BaCuF₅ in #74 was studied in r²SCAN, where its magnetic moment equals 0.00 μB per atom. Within r²SCAN, Ca2Ni3Pt in R-3m is found to have a magnetic moment of 0.13 μB per atom.